DFT results

ordered In₀.₇₅Ga₀.₂₅Te₀.₂₅Se₀.₇₅ [Pm], two-dimensional structure, 1L | rev-vdW-DF2 (remark: doubtful) | IP: 5.84 eV
RbTiSe₂, (001)-cut slab, ~8 Å thick, indexed on the ordered crystal's axes, outermost Se replaced by Te | BLYP | IP: 4.04 eV
Sb₆S₄Te₅, neutral Te antisite on the S site (TeS) (site 1 of 4) in a sheet, 30-site supercell | DFT (LDA) (remark: doubtful) | IP: 5.17 eV
ordered Hg₀.₇₅Zn₀.₂₅Te (100) surface [I4̄2m], 16.0-Å-thick slab | DFT-HSE06 | IP: 5.52 eV
Cu2InAlS4 [I-42m], (100) surface, 13.5 Å film | DFT-r2SCAN | IP: 4.86 eV
Cs₂SnBrI₃ (100) surface [Immm], 11.5-Å-thick slab | DFT-r2SCAN | IP: 4.72 eV
CaMgP₂Se₆ [R3], two-dimensional structure, 2L | MGGAC | IP: 6.93 eV
ordered GeS₀.₅Te₀.₅ (110) surface [P2₁/m], 16.4-Å-thick slab | DFT-r2SCAN | IP: 4.96 eV